KAgAlF6 (space group C2)
functional: DFT (r2SCAN)
density: 3.372 g/cc
average nearest-neighbor distance ⟨dNN⟩: 1.936 Å
cell length a: 5.621 Å
cell parameter along the b axis: 9.238 Å
lattice parameter c: 5.464 Å
conventional unit-cell parameter β: 91.69 °

MgLaGa2 (space group P4/mmm)
functional: DFT (r2SCAN)
density: 5.398 g/cc
average nearest-neighbor distance ⟨dNN⟩: 3.177 Å
cell length a: 4.619 Å
lattice parameter c: 4.364 Å
average distance from the Ga site to its 12 nearest neighbors: 3.207 Å

RbAu3S2 (space group P-3m1)
functional: hybrid DFT (HSE06)
density: 6.681 g/cc
average nearest-neighbor distance ⟨dNN⟩: 2.574 Å
cell length a: 6.255 Å
lattice parameter c: 5.432 Å

SeO2 (selenium dioxide) (space group Fdd2)
functional: DFT (r2SCAN)
density: 4.341 g/cc
cell length a: 8.026 Å
cell parameter along the b axis: 9.976 Å
lattice parameter c: 4.242 Å
average distance from the Se site to its 4 nearest neighbors: 1.893 Å
expt.: SeO2 (selenolite, P42/mbc): density 4.162 g/cm³